compound & symmetry & case & functional & remark & result \\
\hline
Ga4 Hf1 Ti2 & #71 & under an applied pressure of 4 GPa & hybrid DFT (HSE06) & - & average volume per atom 16.0 Å³/atom \\
Be3 Hg1 S3 Te1 & #156 & - & hybrid DFT (HSE06) & - & calculated smallest direct gap 1.332 eV \\
FeNbF6 & Fm-3m & - & DFT (r2SCAN) & - & lattice parameter a 7.994 Å; crystal density 3.416 g/cc; mean NN distance 1.990 Å; shortest Fe–neighbor distance in the first coordination shell 2.010 Å; distance from Fe to its farthest first-shell neighbor 2.010 Å \\
CBr3F3Ge & C2/m & at 4 GPa & rVV10 & doubtful & directional harmonic mean hole mass ⟨1/m$_{h}$*⟩⁻¹ 1.982 m_0 \\
Bi1 In1 Te1 & #62 & - & DFT-PBEsol & doubtful: the gap is so narrow that the bands may be inverted & directional harmonic mean hole mass ⟨1/m$_{h}$*⟩⁻¹ 0.340 m_0 \\
Au1 K3 Na2 O2 Te1 & #115 & - & DFT-PBEsol & - & directional harmonic mean hole mass ⟨1/m$_{h}$*⟩⁻¹ 1.376 m_0 \\
Nb3 Ru5 Ti2 & #123 & applied [001]–[110] shear of +4.5% & HISS & - & calculated band gap E$_{g}$ 0.00 eV \\
Al2In2PAsSb2 & Amm2 & - & DFT (r2SCAN) & - & heat of formation -0.33 eV per atom \\
Bi1 In1 & #129 & (100) biaxial strain, ε = -1.2% & DFT (LDA) & doubtful & DOS near E$_{F}$ (about ±0.2 eV) 0.273 states/eV per atom; Fermi-surface average of v$_{F}$ 6.032 10⁵ m/s \\
Au1 In1 Sc2 & #123 & - & PET-MAD-S 1.6 (machine-learned potential) & - & Voigt–Reuss–Hill shear modulus 31.24 GPa; E$_{VRH}$ 82.38 GPa; c$_{11}$ 105.5 GPa; c$_{12}$ 52.60 GPa; c$_{13}$ 67.32 GPa; c$_{33}$ 95.07 GPa \\
LaAuZnBi2 & P3m1 & - & hybrid DFT (HSE06) & - & average volume per atom 29.9 Å³/atom \\
Br2 Cl4 Se1 Tl2 & #139 & (001) biaxial strain, ε = +1.5% & SCAN & - & directional harmonic mean hole mass ⟨1/m$_{h}$*⟩⁻¹ 2.076 m_0 \\
Br2 Cl2 Cu1 In1 Tl1 & #63 & - & SG4 & doubtful: it includes the strain energy of another functional's geometry & heat of formation -0.63 eV per atom \\
Ag2Cu2AlInGa2Se4Te4 & C2 & -1% biaxial strain in the (100) plane & DFT (r2SCAN) & - & lattice parameter a 8.630 Å; length of lattice vector b 11.71 Å; lattice parameter c 8.386 Å; crystal density 5.683 g/cc; mean NN distance 2.510 Å; shortest Ag–neighbor distance in the first coordination shell 2.630 Å \\
Ge4 Pt2 Ta3 Zr1 & #1 & P1-type order, 50% pairs of dissimilar atoms & hybrid DFT (HSE06) & - & DOS near E$_{F}$ (about ±0.4 eV) 0.326 states/eV per atom \\
As1 Au1 Sr1 & #194 & - & DFT-PBEsol & - & calculated band gap E$_{g}$ 0.00 eV \\